First-principles data

DFT-HSE06 predicts that a P-for-O substitution (P_O) in B1 MgO has a closest phosphorus–magnesium distance, charge state 0 of 2.31 Å and an off-center distance of the P dopant, charge state 0 of 0.00 Å.